compound  space group  case  functional  calculated SOC-included offset of the absorption edge above Eg [eV]  refractive index n at 589 nm (with SOC)  SOC-included refractive-index anisotropy Δn at 589 nm
SnAs4O12  Pbcn  gap: HSE06, wavelength: 589, thickness: 500  an independent-particle absorption spectrum with spin-orbit coupling (r2SCAN, with HSE06's shift)  0.42  1.78  0.049